Computed values

We ran optB86b-vdW on BaSrBr2I2 (Imma) (remark: doubtful: it includes the strain energy of another functional's geometry) and found that its ΔE_mix vs. P4/nmm BaBrI and P4/nmm SrBrI is 5.209 meV per atom.
When BaSr3Br4I4 (I4mm, No. 107) is calculated with PET-OMat-S (machine-learned potential) (remark: doubtful: the cell and its end members may not have kept one structure), the ΔE_mix vs. P4/nmm BaBrI and P4/nmm SrBrI is 4.056 meV per atom.